Simulation summary

Crystal; Space group; experimental value; Theory; Remark; ΔHf [eV atom⁻¹]
Na2PbSe2; P-3m1; -; PET-OMAD-S (machine-learned potential); -; -0.81
BaTa2As2O11; R-3m; -; PBEsol; -; -2.28
CdPb3Te4; Pmm2; -; r2SCAN; -; -0.47
Cs2MoF5; P4/mmm; -; PBEsol; not the ground state; -2.55
Lu3InO4F4; P1; -; LDA; doubtful: it includes the strain energy of another functional's geometry; -3.68
W2NbC2Si; Cm; -; PBEsol; -; 0.09
NiCu3; P4/mmm; -; PBEsol; -; 0.01
lithium hexafluorosilicate; P-31m; Li2SiF6 (P321): formation enthalpy -688.9 kcal/mol (298 K); r2SCAN; -; -3.36
ZnPS3; R-3; -; LDA; -; -0.52
WAl; Pm-3m; -; AM05; -; 0.36
Mg2Hg3S4Se; R3m; -; HSE06; -; -0.76
Sc4Si3GeO14; Pm; -; PBEsol; -; -3.02
strontium hexafluorosilicate; Fm-3m; -; PBEsol; -; -3.54
GaY2ScN4; Cm; -; PBEsol; -; -1.37
ZrVN2; Pmma; -; SevenNet-0 (machine-learned potential); -; -1.20
KMgAuSe2; P2/c; -; HSE06; -; -1.06
Sr2TiGeO6; Fm-3m; -; LDA; -; -3.15
Sr4PbSe5; I4/m; -; r²SCAN+rVV10; doubtful: it includes the strain energy of another functional's geometry; -2.04
Tl2ZrCl4Br2; C2/m; -; PBEsol; -; -1.46
Cd2AlIn3O8; R-3m; -; PBEsol; -; -1.73
CoAl; P213; CoAl (Pm-3m): formation enthalpy -108 kJ/mol; TM; doubtful: it includes the strain energy of another functional's geometry; -0.41
ScAl2N3; Immm; -; RPA@r²SCAN; -; -1.56
InGa5As6; P3m1; -; PBEsol; -; -0.28
Pb2SeS; C2/m; -; r²SCAN+SOC; doubtful: it includes the strain energy of another functional's geometry; -0.62
MgInAl; Imma; -; r²SCAN+SOC; -; 0.07
SrIrGe3; I4mm; -; r²SCAN+rVV10; -; -0.59
VRh2Ga; Fm-3m; -; LDA; -; -0.48
VGaRu2; P4/mmm; -; HSE06; -; -0.61
Y2Ir2Cu; Immm; -; LAK; doubtful: it includes the strain energy of another functional's geometry; -0.76
BeCd4Te5; I-4; -; mBEEF; -; -0.52
PdFe8; I4/mmm; -; r2SCAN; -; -0.03
CdAgBi; P6_3mc; -; WC; doubtful: it includes the strain energy of another functional's geometry; 0.10